DFT results

- Al2AsBi [P3m1, No. 156], cell parameters taken from Al2AsSb: HSEsol computed band gap 0.26 eV
- lithium tungsten oxide [Fd-3m, No. 227]: HSE06@PBE computed direct band gap 6.544 eV